First-principles data

1. C14H14BrNO (P-1): r2SCAN+rVV10 modulus of the nitrogen nuclear quadrupole coupling e²Qq/h 1.10 MHz, highest N NQR frequency 0.901 MHz, Vzz(Br) -3.64 ×10²¹ V/m², electric field gradient asymmetry η at the bromine nucleus 0.94, modulus of the bromine nuclear quadrupole coupling e²Qq/h 27.2 MHz, highest Br NQR frequency 15.4 MHz
2. Y3Pd3Al (Cmcm): r2SCAN Vzz(Al) 1.44 ×10²¹ V/m², electric field gradient asymmetry η at the aluminum nucleus 0.68, modulus of the aluminum nuclear quadrupole coupling e²Qq/h 5.12 MHz, highest Al NQR frequency 1.43 MHz